DFT results

We ran r2SCAN+rVV10 on Hf20CsHTe8 (space group Pm) and found that its mean surface energy of the equilibrium shape is 0.41 J/m², its share of the equilibrium shape on its main form of face is 78 %, its flatness of the equilibrium shape is 6.71, its elongation of the equilibrium shape is 1.05, its sphericity of the equilibrium shape is 0.54 and its formation energy of a 5 nm particle is -0.341 eV per atom.
We ran r2SCAN meta-GGA on AgTi2C (space group P4/nmm) and found that its formation energy is -0.50 eV per atom.